Compound & Case & Functional & Remark & E − E_Pca2_1 [meV per formula unit] \\
\hline
tetragonal (P42/nmc) HfO2 with Al on 6.25% of the cation sites and W on 3.12% of the cation sites & stress-free, one quasi-random Hf29Al2WO64 cell & r²SCAN+rVV10 & this method missed its lab check; the tetragonal cell is distorted, and is tetragonal only on average & 19.3 \\